r2SCAN meta-GGA predicts that a Ga atom (with a share of the trapped electrons; neighbours O at 1.87, 1.99 and 2.01 Å; nearest metal Ga at 2.53 Å; 1.18 Å from the defect) at an O vacancy with one H 2.0 Å away (charge -1; as H on metal; the missing O was bonded to 3 Ga; the metals nearest to the vacant site are Ga at 1.2 Å, Ga at 1.5 Å, Ga at 2.9 Å, Ga at 3.3 Å and Ga at 3.5 Å) in a-Ga-Zn-O (cation ratio Ga:Zn = 5:1) (remark: such values missed their lab check; a learned potential made the glass; metals trap two of the electrons; includes a lasting rearrangement of the glass) has a quadrupole coupling C_Q of ⁷¹Ga of 29.4 MHz and a field-gradient asymmetry η of 0.78.
HSE06 on r2SCAN geometries gives a Ga atom (with a share of the trapped electrons; neighbours O at 1.88 and 1.92 Å; H at 1.65 Å; nearest metal Ga at 2.52 Å; 1.15 Å from the defect) at an O vacancy holding one H (charge -1; as H on metal; the missing O was bonded to 2 Ga and 1 Zn; nearest metals Ga at 1.2 Å, Ga at 1.7 Å, Zn at 2.7 Å, Ga at 3.5 Å and Zn at 3.6 Å) in a-Ga-Zn-O (cation ratio Ga:Zn = 1:1) (remark: such values missed their lab check; a learned potential made the glass; metals trap two of the electrons) a quadrupole coupling C_Q of ⁷¹Ga of -22.0 MHz and a field-gradient asymmetry η of 0.52.
HSE06 on r2SCAN geometries gives a Ga atom (bonded to 4 O; 3.50 Å from the defect) at interstitial H (charge -1; as H on metal; nearest metals Ga at 1.6 Å, Zn at 1.8 Å, Zn at 3.0 Å, Ga at 3.4 Å and Ga at 3.4 Å) in a-Ga-Zn-O (cation ratio Ga:Zn = 2:1) (remark: such values missed their lab check; a learned potential made the glass; usually not the lowest form at this charge) a quadrupole coupling C_Q of ⁷¹Ga of 18.9 MHz.
HSE06 on r2SCAN geometries gives a Ga atom (bonded to 4 O; to 5 O without the defect; 2.23 Å from the defect) at an O vacancy (charge +2; the missing O was bonded to 1 In and 3 Ga; nearest metals Ga at 2.1 Å, Ga at 2.2 Å, Ga at 2.3 Å, In at 2.5 Å and Ga at 3.1 Å) in amorphous mixed oxide of indium, gallium and zinc in the atomic proportions 1:4:1 (remark: such values missed their lab check; a learned potential made the glass; includes a lasting rearrangement of the glass) a quadrupole coupling C_Q of ⁷¹Ga of 12.0 MHz.
r2SCAN meta-GGA gives a Ga atom (bonded to 4 O; 3.63 Å from the defect) at an O vacancy (charge 0; the missing O was bonded to 2 Ga; nearest metals Ga at 1.6 Å, Ga at 1.7 Å, Ga at 2.6 Å, In at 3.3 Å and In at 3.5 Å) in a-In-Ga-O (cation ratio In:Ga = 1:2) (remark: such values missed their lab check; a learned potential made the glass) a quadrupole coupling C_Q of ⁷¹Ga of 20.6 MHz and a field-gradient asymmetry η of 0.43.
HSE06 on r2SCAN geometries predicts that a Ga atom (bonded to 4 O; 2.50 Å from the defect) at an O vacancy (charge +2; the missing O was bonded to 3 Ga; nearest metals Ga at 1.8 Å, Ga at 2.5 Å, Ga at 2.5 Å, Ga at 2.5 Å and Ga at 3.1 Å) in amorphous Ga2O3 (remark: such values missed their lab check; a learned potential made the glass; includes a lasting rearrangement of the glass) has a quadrupole coupling C_Q of ⁷¹Ga of -13.8 MHz.
HSE06 on r2SCAN geometries predicts that a Ga atom (bonded to 5 O; 2.73 Å from the defect) at interstitial H (charge -1; as a hydroxyl; nearest metals Ga at 2.3 Å, Ga at 2.7 Å, Ga at 2.7 Å, Ga at 2.7 Å and In at 2.8 Å) in amorphous In-Ga oxide (In:Ga = 1:5) (remark: such values missed their lab check; a learned potential made the glass; metals trap two of the electrons, and in HSE06 such forms are almost never as stable as charge +1; includes a lasting rearrangement of the glass) has a quadrupole coupling C_Q of ⁷¹Ga of -13.7 MHz.
r2SCAN meta-GGA gives a Ga atom (bonded to 5 O; 3.65 Å from the defect) at an O vacancy holding two H (charge +2; as one H on metal and a hydroxyl; the missing O was bonded to 1 In, 2 Ga and 1 Zn; nearest metals Ga at 1.8 Å, Ga at 2.3 Å, In at 2.4 Å, Zn at 2.8 Å and Ga at 3.4 Å) in amorphous mixed oxide of indium, gallium and zinc in the atomic proportions 2:3:1 (remark: such values missed their lab check; a learned potential made the glass) a quadrupole coupling C_Q of ⁷¹Ga of 10.0 MHz and a field-gradient asymmetry η of 0.27.
LAK on r2SCAN geometries gives a Ga atom (bonded to 4 O; 2.36 Å from the defect) at interstitial H (charge +1; as a hydroxyl; nearest metals Ga at 2.4 Å, Ga at 2.6 Å, Ga at 2.6 Å, In at 2.6 Å and In at 2.9 Å) in amorphous mixed oxide of indium, gallium and zinc in the atomic proportions 3:2:1 (remark: such values missed their lab check; a learned potential made the glass; the sign means little, as η is near 1) a quadrupole coupling C_Q of ⁷¹Ga of 7.5 MHz.
r2SCAN meta-GGA predicts that a Ga atom (bonded to 5 O; 3.31 Å from the defect) at interstitial H (charge +1; as a hydroxyl; nearest metals In at 2.5 Å, In at 2.6 Å, In at 2.8 Å, Ga at 2.9 Å and In at 3.0 Å) in a-In-Ga-O (cation ratio In:Ga = 2:1) (remark: such values missed their lab check; a learned potential made the glass; includes a lasting rearrangement of the glass) has a quadrupole coupling C_Q of ⁷¹Ga of 16.8 MHz and a field-gradient asymmetry η of 0.68.
r2SCAN meta-GGA gives a Ga atom (bonded to 4 O; 2.88 Å from the defect) at interstitial H (charge -1; as H on metal; nearest metals Ga at 1.6 Å, Ga at 2.7 Å, Ga at 2.9 Å, Zn at 3.2 Å and Zn at 3.4 Å) in amorphous In-Ga-Zn oxide (In:Ga:Zn = 1:2:1) (remark: such values missed their lab check; a learned potential made the glass; usually not the lowest form at this charge) a quadrupole coupling C_Q of ⁷¹Ga of 18.8 MHz and a field-gradient asymmetry η of 0.19.
r2SCAN meta-GGA gives a Ga atom (bonded to 5 O; 3.16 Å from the defect) at an O vacancy with one H 2.3 Å away (charge -1; as H on metal; the missing O was bonded to 3 In and 1 Ga; the metals nearest to the vacant site are In at 1.9 Å, In at 1.9 Å, Ga at 2.1 Å, In at 2.6 Å and Ga at 3.6 Å) in amorphous InGaZnO$_4$ (remark: such values missed their lab check; a learned potential made the glass; it may ionize in a larger cell; metals trap two of the electrons, and in HSE06 such forms are almost never as stable as charge +1) a quadrupole coupling C_Q of ⁷¹Ga of -21.5 MHz and a field-gradient asymmetry η of 0.47.
LAK on r2SCAN geometries predicts that a Ga atom (bonded to 4 O; to 5 O without the defect; 2.38 Å from the defect) at an O vacancy holding one H (charge +1; as H on metal; the missing O was bonded to 1 In and 2 Ga; nearest metals Ga at 1.9 Å, In at 2.2 Å, Ga at 2.4 Å, Ga at 2.9 Å and Ga at 3.5 Å) in amorphous In-Ga oxide (In:Ga = 1:1) (remark: such values missed their lab check; a learned potential made the glass) has a quadrupole coupling C_Q of ⁷¹Ga of -30.9 MHz.
r2SCAN meta-GGA predicts that a Ga atom (neighbours O at 1.84, 1.85, 1.86 and 1.98 Å; nearest metal In at 2.99 Å; 2.72 Å from the defect) at interstitial H (charge +1; as a hydroxyl; nearest metals In at 2.6 Å, In at 2.7 Å, Ga at 2.7 Å, In at 2.8 Å and In at 3.0 Å) in amorphous mixed oxide of indium, gallium and zinc in the atomic proportions 2:1:2 (remark: such values missed their lab check; a learned potential made the glass) has a quadrupole coupling C_Q of ⁷¹Ga of 32.5 MHz and a field-gradient asymmetry η of 0.25.
r2SCAN meta-GGA gives a Ga atom (bonded to 4 O; 3.60 Å from the defect) at an O vacancy (charge 0; the missing O was bonded to 2 Ga and 1 Zn; nearest metals Ga at 1.6 Å, Ga at 1.8 Å, Zn at 2.5 Å, Zn at 3.0 Å and Zn at 3.4 Å) in amorphous Ga-Zn oxide (Ga:Zn = 1:5) (remark: such values missed their lab check; a learned potential made the glass) a quadrupole coupling C_Q of ⁷¹Ga of -15.5 MHz and a field-gradient asymmetry η of 0.36.
r2SCAN meta-GGA gives a Ga atom (bonded to 5 O at 1.82 to 2.07 Å) in amorphous mixed oxide of indium, gallium and zinc in the atomic proportions 1:3:6 (defect-free, melt-quenched sample 6) (remark: such values missed their lab check; a learned potential made the glass) a quadrupole coupling C_Q of ⁷¹Ga of -22.4 MHz and a field-gradient asymmetry η of 0.26.